Calculated properties

Compound & Symmetry & Method & Phonon free energy at 50 K [meV per atom] & Phonon free energy at 100 K [meV per atom] & Phonon free energy at 200 K [meV per atom] & Phonon free energy at 298 K [meV per atom] & Phonon free energy at 600 K [meV per atom] & Phonon free energy at 1000 K [meV per atom] \\
\hline
Na4La3CeS8 & R-3m & r2SCAN+rVV10 & 30 & 27 & 8 & -21 & -155 & -392 \\